DFT results

When an AgSbP2S6 monolayer with the CuInP2S6 prototype structure (most stable candidate from a 2x1 search, polar-phase cell, SG P21) is calculated with r2SCAN+rVV10 (remark: not checked against measurements; it has no polar well; only roughly relaxed, and may have returned to the polar or another known form), the energy relative to the polar phase is 0.0 meV per 10-atom cell, the magnitude of the potential step across it is 0.01 V and the vertical centre-to-centre distance between the highest and lowest atoms is 3.64 Å.

We ran LDA on a CuInP2Se6 monolayer with the CuInP2S6 prototype structure (at +4% biaxial strain, in a form with the mobile ion in the middle plane, moved towards the other metal, on the polar form's lattice) (remark: not checked against measurements) and found that its energy relative to the polar phase is 70.73 meV per 10-atom cell.